Computed values

Q: What does PBE0-D3(BJ)//ωB97X-D3(BJ) give for the gas-phase protolysis MoHCp2I + HI → MoCp2I2 + H2 (remark: the same calculation in ωB97M-V missed its lab check on transition metals' reaction enthalpies)?
A: The ΔH of reaction at 298 K is -53.0 kJ mol⁻¹.